DFT results

When the F-S pair (F off-centre on a vacant Mo site and S on Mo's site) in Mo (Im-3m) (108-site supercell) is calculated with RPBE on rescaled r2SCAN geometries (remark: not checked against measurements; may include binding to the vacancy beside F; the two sharing one site, which wasn't tried, may be lower; only an order of magnitude, with no vibrational entropy), the log10 of the equilibrium pairing constant (the pairs' concentration over the product of the lone atoms', all per host atom, in dilute solution at 100 °C) is 14.9 and the log10 of the equilibrium pairing constant (the pairs' concentration over the product of the lone atoms', all per host atom, in dilute solution at 400 °C) is 8.2.
When the nitrogen-oxygen complex with each atom occupying its own nickel vacancy in an off-centre position in NiSi (Pnma, no. 62) (MnP-type, supercell with 96 lattice sites) is calculated with RPBE on rescaled r2SCAN geometries (remark: not checked against measurements; may include binding to the vacancies beside the guests; the two sharing one site, which wasn't tried, may be lower; the interaction reaches far, so further shells and periodic images may matter; only an order of magnitude, with no vibrational entropy), the log10 of the equilibrium pairing constant (the pairs' concentration over the product of the lone atoms', all per host atom, in dilute solution at 100 °C) is 21.8 and the log10 of the equilibrium pairing constant (the pairs' concentration over the product of the lone atoms', all per host atom, in dilute solution at 400 °C) is 12.2.
We ran PBEsol on rescaled r2SCAN geometries on the pair of off-center substitutional F atoms on Al sites in Al (Fm-3m, no. 225) (supercell size: 108 sites) (remark: not checked against measurements; may include binding to the vacancy beside F; the two sharing one site, which wasn't tried, may be lower; the interaction reaches far, so further shells and periodic images may matter; only an order of magnitude, with no vibrational entropy) and found that its log10 of the equilibrium pairing constant (the pairs' concentration over the product of the lone atoms', all per host atom, in dilute solution at 100 °C) is 11.2.